Calculated properties

InMg₂PtSr (100) surface (I4mm, no. 107), 10.9 Å film by DFT-HSE06 => theoretical electronic band gap 0.00 eV
Al₂In₃P₄Sb (112̄0) surface (R3m, no. 160), 8.3 Å film by DFT-r2SCAN => theoretical smallest valence-to-conduction band gap at the same k-point 1.664 eV
B₆NbV₄ (Cmmm, no. 65), Mo atom occupying a vanadium lattice site (Mo_V) (site 2 of 2), 1 in 16 by DFT-r2SCAN (remark: doubtful: it includes the strain energy of another functional's geometry) => substitution energy E_sub 0.67 eV
PdCuZnAl (F-43m) by DFT-PBEsol => lowest optical phonon frequency at Γ (imaginary shown as negative) 131.1 1/cm
Ca2PtO4 (Pbam), (100) surface, 11.4 Å film by DFT-HSE06 => theoretical smallest valence-to-conduction band gap at the same k-point 1.707 eV
YZrB4 (P6/mmm), neutral Zr-on-Y antisite, 24-atom cell by DFT (LDA) => N(E) within ~0.4 eV of E_F 0.194 states/eV per atom
Au₂Sn₂Zn₃ (P6₃/mmc, no. 194), neutral O at an interstitial site (Oᵢ), 42-atom cell by DFT-r2SCAN => N(E) within ~0.4 eV of E_F 0.289 states/eV per atom
Fe₃Ni₂Pt (100) surface (Pmma, no. 51), 7.3 Å film by DFT-r2SCAN => work function 4.77 eV
Sc4Rh2CuZn (R-3m), (10-10) surface, 5.3 Å film by WC => work function 2.88 eV
GeMnTe₃ (R3̄, no. 148) by DFT-r2SCAN => magnetization M 0.80 Bohr magnetons per atom
Al₂Se₃ (Cmc2₁, no. 36) by HSE06+D3(BJ) => theoretical electronic band gap 2.62 eV; vs experimental value: Al2Se3 (wurtzite, P63mc): band gap = 3.1 eV (298 K)
Ba₄Bi₃SbZn₂ (Cm, no. 8) by PET-OMat-S (machine-learned potential) => volume 39.0 Å³/atom